DFT results

* magnesium dibromide (MgBr2) (P-3m1, trigonal): OFR2 E_form -1.6 eV per atom; vs lab value: formation enthalpy = -1.811 eV/atom (hexagonal, 298 K)